According to r²SCAN, Ni2Pt9Rh [P4/mmm, tetragonal] has a density of states within about 0.4 eV of the Fermi level of 1.207 states/eV per atom, a spin polarisation near the Fermi level of -31.65 % and a largest spin moment on one atom of 1.057 μB. According to GGA-PBEsol, the point defect Zr_{Ba} in CuBa2O3 [Immm, orthorhombic] (substituted fraction x = 1/10) has a density of states within about 0.4 eV of the Fermi level of 0.199 states/eV per atom. At the HSE level, the point defect Ta_{Fe} in Fe3Ge [Pm-3m, cubic] (substituted fraction x = 1/24) shows a density of states within about 0.4 eV of the Fermi level of 0.312 states/eV per atom, a spin polarisation near the Fermi level of -36.26 %, a net spin moment of the cell of 63.87 μB and a largest spin moment on one atom of 3.058 μB. At the r2SCAN+rVV10 level, Al8Ir2Mo [Immm, orthorhombic] shows a density of states within about 0.4 eV of the Fermi level of 0.234 states/eV per atom. At the GGA-PBEsol level, Ag2Pd9Cr [P4/mmm, tetragonal] (remark: not the ground state) shows a density of states within about 0.4 eV of the Fermi level of 1.135 states/eV per atom, a spin polarisation near the Fermi level of 23.20 % and a largest spin moment on one atom of 2.682 μB. According to HSE, Cu4Pd8Y [C2/m, monoclinic] has a density of states within about 0.4 eV of the Fermi level of 0.353 states/eV per atom. At the r²SCAN level, the point defect Mo_{Nb} in Nb2TaC2 [R-3m, rhombohedral] (substituted fraction x = 1/14) shows a density of states within about 0.4 eV of the Fermi level of 0.400 states/eV per atom. At the r²SCAN level, PdCa2O4 [Fd-3m, cubic] shows a density of states within about 0.4 eV of the Fermi level of 1.004 states/eV per atom.